Simulation summary

Formula; Symmetry; Functional; Result
Mg2Au8In; Immm; DFT (r2SCAN); "optical reflectivity R at 450 nm 68 %; optical reflectivity R at 550 nm 75 %; optical reflectivity R at 633 nm 78 %; optical reflectivity R at 650 nm 78 %"
Ga₈PtSc₂; P4/mmm, No. 123; DFT (r2SCAN); ρλ along the worst axis 23.7 ×10⁻¹⁶ Ω m²